[DFT (PBEsol)] Hf₃N₂O₃ (space group Cm), Se_N defect (site 1 of 4), 1 in 8: cell spin magnetic moment = 1 μ_B, highest spin magnetic moment among all atomic sites = 0.119 μ_B
[HSE06 hybrid DFT] La₂Pd₄Al₃Si (space group P-4m2), neutral Al_La defect, 30-atom cell: average DOS within approximately ±0.4 eV of the Fermi level = 0.456 states/eV per atom
[HSE06 hybrid DFT] CrZnSF₅ (space group P1), Al_Zn defect (4-fold site), 1 in 4: substitutional energy = -3.65 eV
[DFT (PBEsol)] Ti4Ni2P3 (space group Amm2), neutral Ti vacancy (site 3 of 3), 36-atom cell: average DOS within approximately ±0.4 eV of the Fermi level = 0.629 states/eV per atom
[HSE06 hybrid DFT] Ga3AlN4 (space group R3m), (11-20) surface, 7.9 Å film: surface energy γ = 2.06 J/m2
[AM05] In2F3 (space group C2/m), (010) surface, 4.3 Å film: ionization potential (IP) = 5.76 eV
[SevenNet-0 (machine-learned potential)] Sc2Rh4Pt2B (space group I4/mmm), neutral Pt-on-Rh antisite, 36-atom cell, from the pure elements: defect formation enthalpy ΔHf = -0.38 eV
[r2SCAN meta-GGA] SrNi₂F₆ (space group C2/m): net magnetic moment μ = 0.44 Bohr magnetons per atom
[vdW-DF-cx] BaLaNO (space group Pca2₁), (010)-oriented surface, 8.6 Å film: ionization potential (IP) = 1.10 eV
[HSE06 hybrid DFT] β-NaBH₄ (space group P4₂/nmc): unit-cell parameter a = 4.326 angstrom, cell length c = 5.836 angstrom, density = 1.151 g/cm3, ⟨dNN⟩ = 1.423 angstrom, shortest interatomic distance d_min = 1.221 angstrom [lab value: a = 4.354, c = 5.907 Å (tetragonal, 78 K, body-centred cell, X-ray diffraction); NaBH4 (Fm-3m): density = 1.07 g/cm³]
[HSE06 hybrid DFT] Ag₇Al₃ (space group P-1), Zn_Al defect (next to 12 Ag), 1 in 9 (remark: doubtful): substitutional energy = 0.04 eV
[OFR2] CoAu₃Al₆ (space group P3m1), neutral Co_Au defect (next to 7 Al), 40-atom cell, from the pure elements (remark: doubtful: it includes the strain energy of another functional's geometry): defect formation enthalpy ΔHf = -0.73 eV